First-principles data

At the PBEsol level, a neutral arsenic monovacancy (site 3 of 5) in Ga6PAs5 [P3m1, trigonal] (36-atom cell) shows a calculated energy gap between occupied and unoccupied states of 0.000 eV.